Simulation summary

Within DFT-LDA, CoPt7 (space group Fm-3m) (+2% (001) biaxial strain, out-of-plane dimension fixed) (remark: doubtful) is found to have a net spin moment of 0.5 Bohr magnetons per atom. Within DFT-LDA, InGaCuO4 (space group R3m) is found to have a net spin moment of 0.1 Bohr magnetons per atom.